Formula & Symmetry & Case & Method & Remark & Conduction-band effective mass [m_0] & lab value \\
\hline
La4SnPbO10 & #10 & +4.5% uniaxial strain along [010], other dimensions held & DFT-r2SCAN & - & 0.44 & - \\
ScO2 & #12 & -1.2% biaxial strain in the (001) plane & HSE12 & - & 1.43 & - \\
8H-SiC & #186 & -2.4% biaxial strain in the (11-20) plane, other dimensions held & DFT (LDA) & - & 0.38 & unstrained SiC (α, wurtzite, P63mc): electron mass = 0.6 m_e \\
BaTiS3 & #156 & - & DFT-PBEsol & - & 0.82 & - \\
KAlSeTe & #17 & - & DFT-PBEsol & - & 0.24 & - \\
SrHOI & #12 & - & TASK & - & 0.37 & - \\
C2H8CdN2O4Te2 & #14 & at 8 GPa & N12 & - & 1.15 & - \\
Ga2F3 & C2/m & - & MS-PBEl & - & 0.67 & - \\
NaLiZnTe2 & P3m1 & +3% biaxial strain in the (0001) plane & DFT-HSE06 & - & 0.14 & - \\
NaRhS2 & #160 & - & HSEsol+SOC & - & 0.35 & - \\
MgO2 & #205 & - & DFT-HSE06 & - & 1.59 & - \\
β-CuCNS & #186 & - & DFT-PBEsol & - & 0.77 & - \\
FeC4O4 & #72 & - & r2SCAN+rVV10 & doubtful & 6.86 & - \\
GeSc2S4 & C2/m & - & DFT-PBEsol & doubtful & 0.76 & - \\
rock salt ZnO & - & -1% uniaxial strain along [111] & TASK & - & 0.25 & unstrained ZnO (phase not stated): electron mass = 0.24 m_e (single crystal, bare mass, above LO phonon frequency, Faraday effect) \\
CSe2 & Pa-3 & - & r2SCAN+rVV10 & - & 1.75 & - \\
ZrSi3C4 & #38 & - & DFT-PBEsol & - & 0.46 & - \\
C4H4N6S2 & #15 & - & DFT (LDA) & doubtful & 6.59 & - \\
BaSrHf2O6 & P4/mmm & - & PBEsol+U & - & 0.45 & - \\
PbBeZn2S4 & #156 & on the lattice of PbBeZn2Se4 & DFT (LDA) & - & 1.04 & - \\
MgSn2Se3 & #12 & C2/m order & DFT-PBEsol & doubtful: the gap is so narrow that the bands may be inverted & 0.21 & - \\
C22H12N2O2S & P-1 & at 3 GPa & HSE06+D3(BJ) & doubtful: the cell isn't fully relaxed & 3.48 & - \\
Pb5Se2S2Te & #71 & - & DFT (LDA) & doubtful: the gap is so narrow that the bands may be inverted & 0.13 & - \\
monoclinic GaTe & #12 & - & PBEsol+D3(BJ) & - & 0.11 & - \\
Ba4Zr3TiO12 & P4/mmm & - & r2SCAN+rVV10 & - & 0.78 & - \\
MgSiO3 & P21/c & +1% biaxial strain in the (100) plane & DFT (LDA) & - & 0.43 & - \\
C2F3N & #14 & at 1.5 GPa & GAM & doubtful & 3.11 & - \\
Cu2ZnCl4 & I-42m & - & DFT-r2SCAN & - & 0.35 & - \\
Zn2SeO & #115 & - & PBEsol+U+D4 & - & 0.09 & - \\
Hf2Mo2TiO10 & R3m & - & DFT-r2SCAN & - & 3.68 & - \\
COSe & #160 & at 2 GPa & r2SCAN+D3(BJ) & doubtful & 1.31 & - \\
Bi2TeO6 & #64 & at 9 GPa & DFT-PBEsol & - & 0.47 & - \\